First-principles data

PtSiSb (Pbca, #61) by r2SCAN (remark: without LO-TO splitting) -> highest zone-center phonon frequency 435 cm⁻¹
Ba2Zn2P2O (C2/m), holes by HSE06 with spin–orbit coupling -> Seebeck coefficient at 300 K (doping 1e+18 per cm³) 519 μV/K, Seebeck coefficient at 300 K (doping 1e+19 per cm³) 332 μV/K, Seebeck coefficient at 300 K (doping 1e+20 per cm³) 198 μV/K, Seebeck coefficient at 300 K (doping 1e+21 per cm³) 74 μV/K
GdY3O6 (C2), at 300 K by r2SCAN -> lattice thermal conductivity (a) 9.4 W/(m K), lattice thermal conductivity (b) 9.9 W/(m K), lattice thermal conductivity (c) 9.7 W/(m K)
anosovite-type Ta3N5, at 300 K by r2SCAN -> lattice thermal conductivity 14 W/(m K), isotopically pure lattice thermal conductivity 14 W/(m K), lattice thermal conductivity in 100 nm grains 7.4 W/(m K), lattice thermal diffusivity 5.9 mm²/s, isochoric heat capacity 2.34 MJ/(m³ K), heat capacity weighted anharmonic linewidth percent of frequency 1.9
CePO4 (P6222), at 600 K by r²SCAN+U -> lattice thermal conductivity 2.1 W/(m K), isotopically pure lattice thermal conductivity 2.1 W/(m K), lattice thermal conductivity in 100 nm grains 1.8 W/(m K), lattice thermal diffusivity 0.94 mm²/s, isochoric heat capacity 2.27 MJ/(m³ K), heat capacity weighted anharmonic linewidth percent of frequency 4.2
Mn2ThGe2 (I4/mmm, #139) by r2SCAN -> percent change of axes for 1 percent of volume (a) 0.29, percent change of axes for 1 percent of volume (c) 0.42
SnZnSr2S5 (Cmc21, #36) by r2SCAN -> electron Frohlich coupling 1.42, electron polaron binding 38 meV, electron polaron mass 0.36 m_e, hole Frohlich coupling 2.17, hole polaron binding 62 meV, hole polaron mass 1.1 m_e
GaLaCaO4 (Pnma, #62), at 300 K by r2SCAN -> cubic forces at classical thermal displacements percent of harmonic 17, four phonon percent of heat carrying phonons scattering 3, tunnelling percent of conductivity 4